Calculated properties

Ga-Zn-O in the amorphous phase (Ga:Zn at. ratio 5:1), Ga atom (neighbours O at 1.92, 1.95, 2.06 and 2.09 Å; H at 1.54 Å; nearest metal Ga at 3.02 Å; 1.54 Å from the defect) at an O vacancy holding one H (charge -1; as H on metal; the missing O was bonded to 3 Ga; nearest metals Ga at 1.6 Å, Ga at 1.7 Å, Ga at 2.1 Å, Ga at 3.2 Å and Ga at 3.6 Å) / r2SCAN (remark: such values missed their lab check; a learned potential made the glass; metals trap two of the electrons; the sign means little, as η is near 1) / quadrupole coupling C_Q of ⁷¹Ga: 21.8 MHz / field-gradient asymmetry η: 0.98